Simulation summary

- Ge at the Σ5 (210)[001] symmetric tilt grain boundary in fcc Cu, one solute atom per 0.86 nm²: RPBE (remark: the same calculation in r2SCAN missed its lab check) segregation energy at the preferred site with respect to the substitutional position in bulk Cu (negative = exothermic) -0.35 eV
- reaction [Co(H2O)6]²⁺ + C4H2O4²⁻ ⇌ [Co(C4H2O4)(H2O)5] + H2O in aqueous solution, ligand, in any protonation state: maleate: ωB97M-V/SMD//B3LYP-D4 with 12 explicit outer waters (remark: this method missed its lab check; the method's mean absolute error on like measurements is 1.8 log units) decadic logarithm of the complexation constant at 25 °C 5.5, standard Gibbs free energy of reaction at 25 °C -31.2 kJ mol⁻¹